At the HSE06 level, NaSrHfNbO6 (F-43m) shows a heat of formation of -3.00 eV per atom. At the r²SCAN+rVV10 level, CaCN2 (R-3m) shows a heat of formation of -1.06 eV per atom. In experiments on CaCN2 (R-3m), the formation enthalpy is -84 kcal/mol (298 K). At the HSE06 level, Nb3N2 (Immm) shows a heat of formation of -1.05 eV per atom. At the r2SCAN level, Ca2ZnSi3 (Fmmm, #69) shows a heat of formation of -0.50 eV per atom. At the r²SCAN+rVV10 level, HoInSn (Cmcm) shows a heat of formation of -0.61 eV per atom. According to r2SCAN, WRh31 (Pm-3m, #221) has a heat of formation of -0.03 eV per atom. At the r2SCAN level, CaCu3Al2 (P6/mmm, #191) shows a heat of formation of -0.29 eV per atom. At the r2SCAN level, In17Al6O33(BO3) (P1, #1) shows a heat of formation of -2.17 eV per atom. According to r2SCAN, kagome FeSn has a heat of formation of 0.07 eV per atom. At the r²SCANh level, Mg4VO5 (I4/m, #87) shows a heat of formation of -2.89 eV per atom. At the HSE06 level, rock-salt CdS shows a heat of formation of -0.64 eV per atom. Experiment gives CdS (hexagonal, P63mc) a formation enthalpy of -161.9 kJ/mol. According to r²SCAN+rVV10, LaMg3Ir (P2_1/m, #11) has a heat of formation of -0.34 eV per atom. At the r2SCAN level, Fe3Al3Sn2 (P-1, #2) shows a heat of formation of 0.06 eV per atom. According to optB86b-vdW, MoSe11F72 (P-3, #147) has a heat of formation of -1.75 eV per atom. At the r²SCAN+U level, PbFeV5O11 (Cmc2_1, #36) shows a heat of formation of -2.27 eV per atom. At the HSE06 level, TiSi2O6 (C2/c, #15) shows a heat of formation of -2.99 eV per atom. According to HSE06+D3, LaGaSe2 (Cmcm, #63) has a heat of formation of -1.56 eV per atom. According to r2SCAN, ThAlGe (I41md) has a heat of formation of -0.60 eV per atom. At the r2SCAN level, KBaGdMo3O12 (C2, #5) shows a heat of formation of -2.67 eV per atom. At the r²SCAN+rVV10 level, Ga3Se4 (R-3m, #166) shows a heat of formation of -0.54 eV per atom. According to r²SCAN+rVV10, BaAg2S2 (P-3m1, #164) has a heat of formation of -1.05 eV per atom. At the r²SCAN+U level, Fe7Tc(AsO4)8 (Pm, #6) shows a heat of formation of -1.50 eV per atom. According to r2SCAN, ZrSb (P213) has a heat of formation of -0.81 eV per atom. According to r2SCAN, NbCo4Ga3 (Im-3m, #229) has a heat of formation of -0.19 eV per atom.